{"compound": "NiLaO2", "space_group": "P4/mmm", "method": "r2SCAN", "net magnetic moment μ [μB per atom]": 0.00}
{"compound": "FeLaCaO4", "space_group": "Cmc21", "method": "r²SCAN+U", "net magnetic moment μ [μB per atom]": 0.00}
{"compound": "Au3Si4P4H", "space_group": "R3m", "method": "r2SCAN", "net magnetic moment μ [μB per atom]": 0.00}
{"compound": "Ba2Ge4Te3Se7", "space_group": "Ima2", "method": "r²SCAN+rVV10", "net magnetic moment μ [μB per atom]": 0.00}
{"compound": "FeTcV2", "space_group": "Fm-3m", "method": "r2SCAN", "net magnetic moment μ [μB per atom]": 0.24}
{"compound": "CaGeO3 garnet", "method": "HSE06", "net magnetic moment μ [μB per atom]": 0.00}
{"compound": "ScLaTe3", "space_group": "Pnma", "method": "r2SCAN", "net magnetic moment μ [μB per atom]": 0.00}
{"compound": "MoNb4Hf", "space_group": "P-3m1", "method": "r2SCAN", "net magnetic moment μ [μB per atom]": 0.00}
{"compound": "NiPbNa2O4", "space_group": "C2/m", "method": "r²SCAN+U", "remark": "the magnetic order is undecided", "net magnetic moment μ [μB per atom]": 0.00}
{"compound": "ScGeSb", "space_group": "P4/nmm", "method": "r²SCAN+rVV10", "net magnetic moment μ [μB per atom]": 0.00}
{"compound": "PdBa", "space_group": "Pm-3m", "method": "r2SCAN", "net magnetic moment μ [μB per atom]": 0.00}
{"compound": "Ge4Te3Se", "space_group": "P2/c", "method": "r²SCAN+rVV10", "net magnetic moment μ [μB per atom]": 0.00}
{"compound": "CeHfSbO6", "space_group": "P-31c", "method": "HSE06", "remark": "the magnetic order is undecided", "net magnetic moment μ [μB per atom]": 0.11}
{"compound": "In2Ga3O6N", "space_group": "Imm2", "method": "r2SCAN", "net magnetic moment μ [μB per atom]": 0.00}
{"compound": "tetragonal ZnNi", "method": "r2SCAN", "net magnetic moment μ [μB per atom]": 0.00}
{"compound": "GaSiCN", "space_group": "P3m1", "method": "r2SCAN", "net magnetic moment μ [μB per atom]": 0.00}
{"compound": "MoW3Te8", "space_group": "P63/mmc", "method": "HSE06", "net magnetic moment μ [μB per atom]": 0.00}
{"compound": "AlCa2SiAs", "space_group": "P63/mmc", "method": "HSE06", "net magnetic moment μ [μB per atom]": 0.00}
{"compound": "SnCa6S8", "space_group": "Fm-3m", "method": "HSE06", "net magnetic moment μ [μB per atom]": 0.00}
{"compound": "V6Si2O13", "space_group": "P-1", "method": "r²SCAN+U", "remark": "the magnetic order is undecided", "net magnetic moment μ [μB per atom]": 0.00}
{"compound": "Sn3Ba2O8", "space_group": "R-3m", "method": "r2SCAN", "net magnetic moment μ [μB per atom]": 0.00}
{"compound": "V2MoN3", "space_group": "P-6m2", "method": "r2SCAN", "net magnetic moment μ [μB per atom]": 0.00}
{"compound": "Y2LaSi6N11", "space_group": "P4bm", "method": "r2SCAN", "net magnetic moment μ [μB per atom]": 0.00}
{"compound": "AgCa", "space_group": "Cmcm", "method": "r²SCAN+rVV10", "net magnetic moment μ [μB per atom]": 0.00}
{"compound": "AlB2-type VB2", "space_group": "P6/mmm", "method": "r²SCAN+rVV10", "net magnetic moment μ [μB per atom]": 0.00}
{"compound": "BeHf3B5", "space_group": "P-62m", "method": "r2SCAN", "net magnetic moment μ [μB per atom]": 0.00}
{"compound": "CuSi2", "space_group": "Fm-3m", "method": "r2SCAN", "net magnetic moment μ [μB per atom]": 0.00}
{"compound": "SnIn3Cu2", "space_group": "R3m", "method": "r2SCAN", "net magnetic moment μ [μB per atom]": 0.00}
{"compound": "SiBC2", "space_group": "F-43m", "method": "r2SCAN", "net magnetic moment μ [μB per atom]": 0.00}
{"compound": "BiLa3O7", "space_group": "Cmcm", "method": "r2SCAN", "net magnetic moment μ [μB per atom]": 0.00}
{"compound": "Al2Ga2CsSb3Te2", "space_group": "P-4m2", "method": "r²SCAN+rVV10", "net magnetic moment μ [μB per atom]": 0.00}
{"compound": "NdB2C", "space_group": "R-3m", "method": "r2SCAN", "remark": "4f moments left out", "net magnetic moment μ [μB per atom]": 0.00}